Nb2WPd (space group Cmmm) by DFT-r2SCAN => ⟨V_Bader⟩(Nb) 14.9 Å³, ⟨V_Bader⟩(W) 18.4 Å³, ⟨V_Bader⟩(Pd) 17.7 Å³
Cs2U(BO3)2 (space group R-3m) by r2SCAN+U => mean Bader effective charge QB of Cs 0.86 e, mean Bader effective charge QB of U 2.69 e, mean Bader effective charge QB of B 2.40 e, mean Bader effective charge QB of O -1.54 e